First-principles data

[binary-encounter-Bethe (BEB) theory on G0W0 levels//ωB97X-D3(BJ)] gaseous AlMe2Ph, name: dimethyl(phenyl)aluminium (remark: this method missed its lab check): maximum total electron-impact ionization cross section = 24.2 Å²
[binary-encounter-Bethe (BEB) theory on Hartree-Fock orbitals with an ωB97M-V threshold] gaseous AlHEt2, name: diethylhydridoaluminium (remark: this method missed its lab check): maximum total electron-impact ionization cross section = 14.9 Å²
[binary-encounter-Bethe (BEB) theory on Hartree-Fock orbitals with an ωB97M-V threshold] gaseous Y(NMe2)2(OH), name: bis(dimethylamido)(hydroxo)yttrium (remark: not checked against measurements): maximum total electron-impact ionization cross section = 22.1 Å², electron energy E_max at peak ionization cross section = 77 eV
[binary-encounter-Bethe (BEB) theory on Hartree-Fock orbitals with an ωB97M-V threshold] gaseous GaMe2(OiPr), name: isopropoxodimethylgallium (remark: this method missed its lab check): maximum total electron-impact ionization cross section = 18.2 Å²
[binary-encounter-Bethe (BEB) theory on Hartree-Fock orbitals with an ωB97M-V threshold] gaseous InMe2(iBu), name: isobutyldimethylindium (remark: this method missed its lab check): maximum total electron-impact ionization cross section = 21.0 Å²
[binary-encounter-Bethe (BEB) theory on G0W0 levels//ωB97X-D3(BJ)] gaseous YI3, name: yttrium triiodide (remark: not checked against measurements): maximum total electron-impact ionization cross section = 21.2 Å², electron energy E_max at peak ionization cross section = 53 eV
[binary-encounter-Bethe (BEB) theory on G0W0 levels//ωB97X-D3(BJ)] gaseous MoCl2(NMe2), name: dichloro(dimethylamido)molybdenum (remark: not checked against measurements): maximum total electron-impact ionization cross section = 21.0 Å², electron energy E_max at peak ionization cross section = 70 eV
[binary-encounter-Bethe (BEB) theory on Hartree-Fock orbitals with an ωB97M-V threshold] gaseous Al(O2CH)2, name: bis(formato)aluminium (remark: this method missed its lab check): maximum total electron-impact ionization cross section = 10.9 Å²